Computed values

We ran transition-state theory on r2SCAN+rVV10 (no better than guessing on published processes) on the initial uptake of MoO2Cl2 after the inhibitor pyridine (100 Pa; a full layer wherever it stays) on bare Cu(111) versus amorphous HfO2 with 6.7 OH per nm² (precursor at 10 Pa) (remark: this method missed its lab check on sticking probabilities; first steps on ideal surfaces, not a film's selectivity; one patch of a glass that a learned potential made; the limits are for a further step that takes 1 s or no time; this approach missed its lab check on selectivity) and found that its lower limit of log10 of the uptake rate on Cu(111) over that on HfO2 (250 °C) is -11.1, its lower limit of log10 of the uptake rate on Cu(111) over that on HfO2 (400 °C) is -3.3, its lower limit of log10 of the uptake rate on Cu(111) over that on HfO2 (550 °C) is -5.7, its upper limit of log10 of the uptake rate on Cu(111) over that on HfO2 (250 °C) is -8.2, its upper limit of log10 of the uptake rate on Cu(111) over that on HfO2 (400 °C) is 0.0 and its upper limit of log10 of the uptake rate on Cu(111) over that on HfO2 (550 °C) is 0.0.